1. La2PbHfO6 in R-3, under biaxial strain of +3% in the (0001) plane: DFT (PBE) unit-cell edge length a 6.392 Å, unit-cell parameter c 14.68 Å, ρ 7.284 g/cm³, mean distance to the closest neighbouring atom 2.233 Å, shortest O–neighbor distance in the first coordination shell 2.120 Å, longest center-to-vertex distance in the O coordination polyhedron 2.120 Å
2. ordered Ge0.5Si0.5O2 in P-42_1m: DFT (PBE) unit-cell edge length a 4.356 Å, unit-cell parameter c 5.606 Å, ρ 5.142 g/cm³, mean distance to the closest neighbouring atom 1.803 Å
3. In in I-43m: DFT (PBE) unit-cell edge length a 11.74 Å, ρ 6.830 g/cm³, mean distance to the closest neighbouring atom 3.181 Å, minimum distance from In to any other atom 3.112 Å; vs lab value: In (A6, I4/mmm): density = 7.31 g/cm³ (298 K)
4. LaYAl2O6 in R32, +0.5% uniaxial strain along [0001]: DFT (PBE) unit-cell edge length a 5.366 Å, unit-cell parameter c 13.08 Å, ρ 5.769 g/cm³, mean distance to the closest neighbouring atom 2.007 Å, shortest Al–neighbor distance in the first coordination shell 1.912 Å, longest center-to-vertex distance in the Al coordination polyhedron 1.937 Å